Simulation summary

| Compound | Space group | System | Functional | Remark | Result |
|---|---|---|---|---|---|
| PtPbF6 | R-3, rhombohedral | - | DFT-r2SCAN | - | wavenumber of the lowest-lying optical phonon at the Brillouin zone centre (negative if imaginary) 80.23 cm⁻¹; average high-frequency dielectric constant 3.057; n_avg (long-wavelength limit, mean over directions) 1.748 |
| gamma-MoC | - | biaxially strained by +2% in the (10-10) plane | PET-OMAD-S (machine-learned potential) | - | wavenumber of the lowest-lying optical phonon at the Brillouin zone centre (negative if imaginary) 529.4 cm⁻¹ |
| GaAl4N5 | Immm, orthorhombic | at 3 gigapascals | DFT-r2SCAN | - | wavenumber of the lowest-lying optical phonon at the Brillouin zone centre (negative if imaginary) 166.3 cm⁻¹; lattice thermal conductivity (κxx + κyy + κzz)/3 at 300 K 34.05 W/(m K); mean κ_lat of the monoisotopic crystal at T = 300 K 34.28 W/(m K) |
| L21 MnCu2Al | - | - | DFT-PBEsol | - | wavenumber of the lowest-lying optical phonon at the Brillouin zone centre (negative if imaginary) 157.6 cm⁻¹ |
| CoTeI | Pmmn, orthorhombic | +2.4% axial strain along [100] at fixed cross-section | r2SCAN+rVV10 | - | wavenumber of the lowest-lying optical phonon at the Brillouin zone centre (negative if imaginary) 51.26 cm⁻¹ |
| RbAgAu2Se2 | C2/m | on the lattice of CsAgAu2Se2 | DFT-PBEsol | - | wavenumber of the lowest-lying optical phonon at the Brillouin zone centre (negative if imaginary) 32.87 cm⁻¹; average high-frequency dielectric constant 6.004; n_avg (long-wavelength limit, mean over directions) 2.450 |
| Ra2YSbO6 | Fm-3m | - | PET-MAD-S 1.6 (machine-learned potential) | - | wavenumber of the lowest-lying optical phonon at the Brillouin zone centre (negative if imaginary) 98.71 cm⁻¹ |
| SiGe | P3m1 | +3% biaxial strain in the (0001) plane | DFT-r2SCAN | - | wavenumber of the lowest-lying optical phonon at the Brillouin zone centre (negative if imaginary) 61.53 cm⁻¹ |
| Mo3S3Se2Te | P3m1, trigonal | - | r2SCAN+rVV10 | - | wavenumber of the lowest-lying optical phonon at the Brillouin zone centre (negative if imaginary) 16.40 cm⁻¹ |
| BaAg2GeSSe3 | P1, triclinic | uniaxial [100] strain of +1% | PET-OMat-S (machine-learned potential) | - | wavenumber of the lowest-lying optical phonon at the Brillouin zone centre (negative if imaginary) 32.35 cm⁻¹ |
| LiRuIn2 | Fm-3m, cubic | - | WC | - | wavenumber of the lowest-lying optical phonon at the Brillouin zone centre (negative if imaginary) 145.4 cm⁻¹ |
| SrSnF6 | R-3 | - | SevenNet-l3i5 (machine-learned potential) | - | wavenumber of the lowest-lying optical phonon at the Brillouin zone centre (negative if imaginary) 56.89 cm⁻¹ |
| PdTe2 | P-3m1 | -1.5% uniaxial strain along [0001] | DFT (LDA) | - | wavenumber of the lowest-lying optical phonon at the Brillouin zone centre (negative if imaginary) 84.12 cm⁻¹ |
| L12 Fe3Pt | Pm-3m, cubic | biaxially strained by -3% in the (111) plane | MEAM (force field) | - | wavenumber of the lowest-lying optical phonon at the Brillouin zone centre (negative if imaginary) 140.9 cm⁻¹ |
| K2SrMgBi2 | P-4m2, tetragonal | - | DFT-r2SCAN | - | wavenumber of the lowest-lying optical phonon at the Brillouin zone centre (negative if imaginary) 46.12 cm⁻¹ |
| SnCl3 | C2/m, monoclinic | at 2 gigapascals | PET-OMAD-S+D3(BJ) (machine-learned potential) | doubtful: the cells may differ in a second way, such as a distortion that only some of them made, so their differences needn't come from the stated change | wavenumber of the lowest-lying optical phonon at the Brillouin zone centre (negative if imaginary) 12.03 cm⁻¹ |